Simulation summary

Ba4OS3 (space group Pmm2, No. 25) | r²SCAN+rVV10 | electron density-of-states effective mass: 0.55 m0 | effective DOS Nc (T = 300 K): 1e+19 cm^-3 | CB1–CB2 separation: 1.11 eV | valence-band hole effective mass: 1.2 m0 | effective hole mass for density of states calculations: 2.7 m0 | hole effective density of states (Nv) at 300 K: 1.1e+20 cm^-3
C6H18Cl3InO3S3 (space group P-1) | r²SCAN+rVV10 | electron density-of-states effective mass: 6.4 m0 | effective DOS Nc (T = 300 K): 4e+20 cm^-3 | CB1–CB2 separation: 0.01 eV | valence-band hole effective mass: 6.5 m0 | effective hole mass for density of states calculations: 9.1 m0 | hole effective density of states (Nv) at 300 K: 6.9e+20 cm^-3
Rb4Cl3F (space group Cmmm) | r²SCAN+rVV10 | electron density-of-states effective mass: 0.45 m0 | effective DOS Nc (T = 300 K): 7.5e+18 cm^-3 | CB1–CB2 separation: 1.00 eV | valence-band hole effective mass: 6.2 m0 | effective hole mass for density of states calculations: 9.0 m0 | hole effective density of states (Nv) at 300 K: 6.8e+20 cm^-3
Cs3RbMo2S8 (space group P-3m1) | r²SCAN+rVV10 | electron density-of-states effective mass: 3.7 m0 | effective DOS Nc (T = 300 K): 1.8e+20 cm^-3 | CB1–CB2 separation: 0.11 eV | valence-band hole effective mass: 3.0 m0 | effective hole mass for density of states calculations: 8.0 m0 | hole effective density of states (Nv) at 300 K: 5.6e+20 cm^-3